| Crystal | Space group | Theory | Result |
|---|---|---|---|
| triclinic C<sub>13</sub>H<sub>13</sub>N<sub>5</sub>O | P-1 | r2SCAN+rVV10 | average QTAIM charge of C 0.47 e; average QTAIM charge of H 0.13 e; average QTAIM charge of O -1.16 e; average QTAIM charge of N -1.31 e |
| tetragonal YGa<sub>2</sub>Bi | P4/mmm | r2SCAN | average QTAIM charge of Y 1.57 e; average QTAIM charge of Ga -0.45 e; average QTAIM charge of Bi -0.66 e |
| orthorhombic Zr<sub>3</sub>Ti<sub>3</sub>Au<sub>2</sub> | Pmm2 | r2SCAN | average QTAIM charge of Zr 0.81 e; average QTAIM charge of Ti 0.81 e; average QTAIM charge of Au -2.42 e |
| monoclinic Cu(O<sub>2</sub>)F<sub>2</sub> | C2/m | r2SCAN+rVV10 | average QTAIM charge of Cu 1.39 e; average QTAIM charge of O 0.00 e; average QTAIM charge of F -0.69 e |
| YCo4As2 | P42/mnm | r2SCAN | average QTAIM charge of Y 1.71 e; average QTAIM charge of Co 0.06 e; average QTAIM charge of As -0.97 e |
| trigonal ZrNi<sub>2</sub>P<sub>2</sub> | P-3m1 | r2SCAN | average QTAIM charge of Zr 1.73 e; average QTAIM charge of Ni 0.11 e; average QTAIM charge of P -0.98 e |
| cubic Hg<sub>3</sub>Te<sub>2</sub>Cl<sub>2</sub> | I2<sub>1</sub>3 | r2SCAN+rVV10 | average QTAIM charge of Hg 0.40 e; average QTAIM charge of Te 0.08 e; average QTAIM charge of Cl -0.68 e |
| tetragonal LaPt<sub>3</sub>As | P4/nmm | r2SCAN | average QTAIM charge of La 1.73 e; average QTAIM charge of Pt -0.57 e; average QTAIM charge of As 0.00 e |
| orthorhombic Sr<sub>3</sub>Ir<sub>3</sub>Zn | Cmcm | r2SCAN | average QTAIM charge of Sr 1.31 e; average QTAIM charge of Ir -1.33 e; average QTAIM charge of Zn 0.06 e |
| monoclinic C<sub>17</sub>H<sub>17</sub>ClN<sub>2</sub>O<sub>2</sub> | Pc | r2SCAN+rVV10 | average QTAIM charge of C 0.16 e; average QTAIM charge of H 0.09 e; average QTAIM charge of O -0.98 e; average QTAIM charge of N -0.99 e; average QTAIM charge of Cl -0.27 e |
| orthorhombic LaY<sub>2</sub>Ni | Pnma | r2SCAN | average QTAIM charge of La 0.65 e; average QTAIM charge of Y 0.81 e; average QTAIM charge of Ni -2.27 e |
| cubic Y<sub>6</sub>Pt<sub>13</sub>Ga<sub>4</sub> | Im-3m | r2SCAN | average QTAIM charge of Y 1.83 e; average QTAIM charge of Pt -1.03 e; average QTAIM charge of Ga 0.61 e |
| C10H8CoN6O4S2 | P-1 | r2SCAN+rVV10 | average QTAIM charge of Co 1.45 e; average QTAIM charge of C 0.49 e; average QTAIM charge of O -0.64 e; average QTAIM charge of N -0.96 e; average QTAIM charge of H 0.19 e; average QTAIM charge of S 0.22 e |
| C17H13FO4S | P-1 | r2SCAN+rVV10 | average QTAIM charge of C 0.18 e; average QTAIM charge of H 0.07 e; average QTAIM charge of O -1.18 e; average QTAIM charge of S 1.34 e; average QTAIM charge of F -0.69 e |
| Mn2Sn | Pnma | r2SCAN | average QTAIM charge of Mn 0.30 e; average QTAIM charge of Sn -0.61 e |
| tetragonal Cs<sub>2</sub>CaCl<sub>4</sub> | I4/mmm | r2SCAN+rVV10 | average QTAIM charge of Cs 0.87 e; average QTAIM charge of Ca 1.58 e; average QTAIM charge of Cl -0.83 e |
| triclinic K<sub>4</sub>(H<sub>3</sub>PO<sub>4</sub>)(HSO<sub>4</sub>)<sub>2</sub>(SO<sub>4</sub>) | P1 | r2SCAN | average QTAIM charge of K 0.90 e; average QTAIM charge of H 0.67 e; average QTAIM charge of P 3.89 e; average QTAIM charge of S 4.05 e; average QTAIM charge of O -1.44 e |
| Ba12IrAg6 | R-3 | r2SCAN | average QTAIM charge of Ba 0.99 e; average QTAIM charge of Ir -2.09 e; average QTAIM charge of Ag -1.63 e |
| rhombohedral Rb<sub>6</sub>AmO<sub>6</sub> | R-3 | r2SCAN | average QTAIM charge of Rb 0.81 e; average QTAIM charge of Am 2.46 e; average QTAIM charge of O -1.22 e |
| orthorhombic CaPd<sub>5</sub>Ge<sub>2</sub> | Immm | r2SCAN | average QTAIM charge of Ca 1.45 e; average QTAIM charge of Pd -0.39 e; average QTAIM charge of Ge 0.26 e |
| Tl2ZrS3 | P21/m | r2SCAN+rVV10 | average QTAIM charge of Tl 0.61 e; average QTAIM charge of Zr 2.18 e; average QTAIM charge of S -1.13 e |
| rhombohedral CsLiGa<sub>2</sub>I<sub>8</sub> | R-3 | r2SCAN+rVV10 | average QTAIM charge of Cs 0.85 e; average QTAIM charge of Li 0.91 e; average QTAIM charge of Ga 1.05 e; average QTAIM charge of I -0.48 e |
| rhombohedral BaCaPCl | R3m | r2SCAN+rVV10 | average QTAIM charge of Ba 1.36 e; average QTAIM charge of Ca 1.48 e; average QTAIM charge of P -1.95 e; average QTAIM charge of Cl -0.89 e |
| monoclinic Ba<sub>3</sub>Ce<sub>2</sub>ThAs<sub>6</sub> | C2/m | r2SCAN+rVV10 | average QTAIM charge of Ba 1.32 e; average QTAIM charge of Ce 1.68 e; average QTAIM charge of Th 2.00 e; average QTAIM charge of As -1.55 e |
| hexagonal rubidium hexafluorogermanate | P6<sub>3</sub>mc | r2SCAN | average QTAIM charge of Rb 0.93 e; average QTAIM charge of Ge 2.78 e; average QTAIM charge of F -0.77 e |
| orthorhombic BaAgScSe<sub>3</sub> | Pnma | r2SCAN+rVV10 | average QTAIM charge of Ag 0.16 e; average QTAIM charge of Ba 1.44 e; average QTAIM charge of Sc 1.81 e; average QTAIM charge of Se -1.14 e |
| orthorhombic ErCuP<sub>2</sub> | Pnma | r2SCAN | average QTAIM charge of Er 1.71 e; average QTAIM charge of Cu 0.18 e; average QTAIM charge of P -0.95 e |
| Ba2CoTaO6 | Immm | r2SCAN+U | average QTAIM charge of Ba 1.59 e; average QTAIM charge of Co 1.76 e; average QTAIM charge of Ta 2.94 e; average QTAIM charge of O -1.31 e |
| rhombohedral NiCr<sub>3</sub>S<sub>6</sub> | R-3 | r2SCAN | average QTAIM charge of Ni 0.84 e; average QTAIM charge of Cr 1.40 e; average QTAIM charge of S -0.84 e |
| tetragonal Ca<sub>2</sub>NiPt<sub>4</sub>Sb<sub>3</sub> | P-4m2 | r2SCAN | average QTAIM charge of Ca 1.47 e; average QTAIM charge of Ni 0.21 e; average QTAIM charge of Pt -1.08 e; average QTAIM charge of Sb 0.38 e |
| tetragonal Ca<sub>8</sub>PdPt<sub>5</sub> | I-4 | r2SCAN | average QTAIM charge of Ca 1.34 e; average QTAIM charge of Pd -1.56 e; average QTAIM charge of Pt -1.83 e |
| Cs3La3CeS8 | R-3m | r2SCAN+rVV10 | average QTAIM charge of Cs 0.81 e; average QTAIM charge of La 1.93 e; average QTAIM charge of Ce 1.97 e; average QTAIM charge of S -1.27 e |